K₂SrPbF₈ (P2/m, #10) / DFT (r2SCAN) / theoretical band gap: 2.45 eV
Cs₃TlCr₂Br₉ (P3̄m1, #164) / hybrid DFT (HSE06) / theoretical band gap: 0.00 eV
MnCrCl₆ (C2, #5) / hybrid DFT (HSE06) / theoretical band gap: 1.53 eV
Li₄Mn₅O₁₀ (P1̄, #2) / hybrid DFT (HSE06) / theoretical band gap: 2.70 eV
Pr2O2IBr (P4mm) / hybrid DFT (HSE06) (remark: 4f levels left out) / theoretical band gap: 4.89 eV
Ti₄Mn₃Al (P4/mmm, #123) / DFT (r2SCAN) / theoretical band gap: 0.00 eV
InPu₂F₈ (Cm, #8) / hybrid DFT (HSE06) / theoretical band gap: 0.26 eV
PuCl3 (R-3) / hybrid DFT (HSE06) / theoretical band gap: 3.46 eV
Li3Tb3ZrS8 (R-3m) / DFT (r2SCAN) (remark: 4f levels left out) / theoretical band gap: 1.90 eV
Sr₇Sn(BO₃)₆ (R3̄, #148) / hybrid DFT (HSE06) / theoretical band gap: 5.70 eV
Ra₃Hf₂O₇ (I4/mmm, #139) / hybrid DFT (HSE06) / theoretical band gap: 5.15 eV
Ba2Cu3O2Se2 (I4/mmm) / hybrid DFT (HSE06) / theoretical band gap: 0.05 eV
HgGa₄Sb₄Te (R3m, #160) / GW (G0W0@HSE06) / theoretical band gap: 0.64 eV
Ba2O(SO4) (C2/m) / hybrid DFT (HSE06) / theoretical band gap: 4.95 eV
Ag₂ICl (I4̄2d, #122) / hybrid DFT (HSE06) / theoretical band gap: 2.53 eV
AcO(OH) (P2₁, #4) / DFT (r2SCAN) / theoretical band gap: 4.04 eV
C24H30N8NiO12 (P-1) / hybrid DFT (HSE06) / theoretical band gap: 0.89 eV
HeSiO2 (R-3c) / hybrid DFT (HSE06) / theoretical band gap: 8.81 eV
Y6AsP3S2 (C2/m) / DFT (r2SCAN) / theoretical band gap: 0.00 eV
V₄O₅F₇ (P1, #1) / hybrid DFT (HSE06) / theoretical band gap: 2.65 eV
InI₂Br (P1, #1) / hybrid DFT (HSE06) / theoretical band gap: 2.62 eV
KRhTeO₆ (P312, #149) / hybrid DFT (HSE06) / theoretical band gap: 1.68 eV
RbNdSnBr₆ (P312, #149) / hybrid DFT (HSE06) (remark: 4f levels left out) / theoretical band gap: 4.12 eV
Na₂AgIrF₈ (P2/m, #10) / hybrid DFT (HSE06) / theoretical band gap: 1.76 eV